Calculated properties

TiSeTe [Pm] / LDA (remark: doubtful: it includes the strain energy of another functional's geometry) / formation energy from the elements: -0.9 eV atom⁻¹